We ran DFT (r2SCAN) on monoclinic Li2YPuS4 (P2/m) and found that its m_e* along b is 4.9 mₑ.
We ran DFT (r2SCAN) on HP2-silicon disulfide and found that its m_e* along b is 0.69 mₑ, its effective electron mass at 2° to the a direction is 0.74 mₑ and its electron effective mass at 2° from the normal to the ab plane is 4.7 mₑ.